Computed values

Au2LaSrP2 (P-3m1, #164) / HSE06 / density of states within about 0.2 eV of the Fermi level: 0.300 states/eV per atom
InNiRhCd (F-43m, #216) / PBEsol / density of states within about 0.2 eV of the Fermi level: 0.607 states/eV per atom / mean Fermi velocity: 4.582 10⁵ m/s
B20 PtAl (P213) / rev-vdW-DF2 / density of states within about 0.2 eV of the Fermi level: 0.218 states/eV per atom
Cu2NiRh (Fm-3m, #225) / HSE12 / density of states within about 0.2 eV of the Fermi level: 0.365 states/eV per atom / spin polarisation near the Fermi level: -47.60 % / largest spin moment on one atom: 1.527 μB
Pd2Si (P4/nmm, #129) / HSE06 / density of states within about 0.2 eV of the Fermi level: 0.111 states/eV per atom
RuSrBa2O6 (I4/m, #87) / PBEsol+SOC (remark: not the ground state) / density of states within about 0.2 eV of the Fermi level: 0.534 states/eV per atom / largest spin moment on one atom: 1.222 μB / largest orbital moment on one atom, in size: 0.066 μB
CdSnSeTe (Pmc2_1, #26) / SCAN+rVV10 / density of states within about 0.2 eV of the Fermi level: 0.156 states/eV per atom
SnSiGe2 (P3m1, #156) / r²SCAN (remark: doubtful: the average over energy may be far from the value at the Fermi level itself, and can even change the other way) / density of states within about 0.2 eV of the Fermi level: 0.048 states/eV per atom
CuNi4W (F-43m, #216) / HISS+SOC / density of states within about 0.2 eV of the Fermi level: 0.642 states/eV per atom
IrRu4Ti3 (R-3m, #166) / rev-vdW-DF2 / density of states within about 0.2 eV of the Fermi level: 0.813 states/eV per atom
Zr4PtCu (I422) / LAK / density of states within about 0.2 eV of the Fermi level: 0.951 states/eV per atom
LaPdAuZn (R3m), on the lattice of LaPdCuZn / LDA / density of states within about 0.2 eV of the Fermi level: 0.447 states/eV per atom / mean Fermi velocity: 5.888 10⁵ m/s
ZnNiSc2Si2 (Pmm2, #25) / r2SCAN+rVV10 / density of states within about 0.2 eV of the Fermi level: 0.480 states/eV per atom
Hf2PdAu3 (P4mm) / LDA / density of states within about 0.2 eV of the Fermi level: 0.299 states/eV per atom
diamond cubic Sn, +2% (111) biaxial strain / r²SCAN / density of states within about 0.2 eV of the Fermi level: 0.052 states/eV per atom / energy relative to the unstrained cell: 7.716 meV/atom / mean in-plane stress, positive in tension: 1.704 GPa
VTl2F6 (Fm-3m, #225), +1.6% strain applied along the [111] axis / PBEsol (remark: doubtful: the average over energy may be far from the value at the Fermi level itself, and can even change the other way) / density of states within about 0.2 eV of the Fermi level: 0.871 states/eV per atom
Ag2CaSr (P4/mmm, #123) / r²SCAN / density of states within about 0.2 eV of the Fermi level: 0.736 states/eV per atom / Drude plasma energy (mean over directions): 5.657 eV / Drude plasma energy (in the basal plane): 5.624 eV / Drude plasma energy (along c): 5.721 eV / resistivity times mean free path, ρλ (mean over directions): 11.25 10⁻¹⁶ Ω m² / resistivity times mean free path, ρλ (in the basal plane): 11.19 10⁻¹⁶ Ω m²
W2NiCoP4 (P-3m1, #164) / HSE06 / density of states within about 0.2 eV of the Fermi level: 0.237 states/eV per atom
Ba3PtAu2Sb3 (R32), on the lattice of Ba3PtAu2As3 / HSE06 / density of states within about 0.2 eV of the Fermi level: 0.151 states/eV per atom
Zn3Zr2Ge (Pmm2, #25) / LDA (VWN) / density of states within about 0.2 eV of the Fermi level: 0.449 states/eV per atom
InPdRuMg (F-43m, #216) / WC / density of states within about 0.2 eV of the Fermi level: 0.442 states/eV per atom / mean Fermi velocity: 5.286 10⁵ m/s
Ru3WMo4 (I4/mmm, #139) / LDA+SOC / density of states within about 0.2 eV of the Fermi level: 1.399 states/eV per atom
NbSi2C3 (I-4m2) / HSE06 / density of states within about 0.2 eV of the Fermi level: 0.318 states/eV per atom
ZnHf2N (P6_3/mmc, #194) / vdW-DF-cx / density of states within about 0.2 eV of the Fermi level: 0.395 states/eV per atom